Crystal & Space group & System & Functional & Computed Eg [eV] & measured \\
\hline
Ga2PAs & P4/mmm & - & HSE & 0.00 & GaP0.5As0.5 (alloy, F-43m): band gap 2.05 eV \\
Ga5BN6 & P-62m & - & rev-vdW-DF2 & 1.72 & - \\
Al4TeSeS2 & Cm & - & HSE06+D3(BJ) & 1.88 & - \\
AgGaSeSO8 & Cm & - & DD-RSH-CAM & 6.15 & - \\
Fe5Co6Al & Immm & - & HSEsol & 0.00 & - \\
Cu2CoSiO5 & C2/m & - & AM05+U & 0.89 & - \\
Heusler VNi2Al(110) surface & - & d_slab = 6.1 Å & HSE & 0.00 & bulk VNi2Al (Heusler, Fm-3m): band gap 0 eV (a metal, no gap) \\
Cd3Zn3S4Se2(100) surface & C2 & d_slab = 18.1 Å & rev-vdW-DF2 & 1.41 & - \\